## gaseous NbCl5(NMe3), name: pentachloro(trimethylamine)niobium
ωB97M-V//ωB97X-D3(BJ) results
Cl 3p character of the orbital vacated on vertical ionization: 100 %
RMS radius of the orbital vacated by vertical ionization: 2.2 Å